- AgCuBi2O2S2 in P-4m2: r2SCAN+D3(BJ) lattice constant a 3.881 Å, unit-cell edge length c 8.868 Å, volumetric mass density 8.523 g/cc, avg. NN distance rNN 2.429 Å
- orthorhombic Hg3ZnSe3Te in #25: MACE-MPA-0 (machine-learned potential) bulk modulus K 41 GPa
- cubic Cs3RhH6 in #225: HSE formation enthalpy -0.38 eV atom⁻¹
- tetragonal LaYO2Te in #107, -0.8% biaxial strain in the (001) plane: GGA-PBEsol average electron effective mass 5.02 m0
- trigonal HgZn5Se2Te4 in #156: PET-OMat-S (machine-learned potential) formation enthalpy -0.46 eV atom⁻¹
- tetragonal Pt3Ni3GeSi2 in #119: MACE-MPA-0 (machine-learned potential) (remark: without LO-TO splitting) highest Γ-point phonon frequency 359 cm-1
- trigonal BaFeSO6 in #149: GGA-PBEsol formation enthalpy -1.70 eV atom⁻¹
- AcCd2BiO6 in R3, -2.4% biaxial strain in the (0001) plane: MACE-MPA-0 (machine-learned potential) cell volume per atom 15.6 Å3/atom
- trigonal Sr2In6Cd in #164: AM05 calculated band gap 0.00 eV
- tetragonal In2CS in #122, +1.5% uniaxial strain along [110]: GGA-PBEsol cell volume per atom 20.5 Å3/atom
- orthorhombic Ag2PtI3Br in #38, on the lattice of K2PtI3Br: SCAN calculated band gap 0.71 eV
- hexagonal Mg3Y3RhAgAu in #174: PET-MAD-S 1.6 (machine-learned potential) (remark: without LO-TO splitting) highest Γ-point phonon frequency 266 cm-1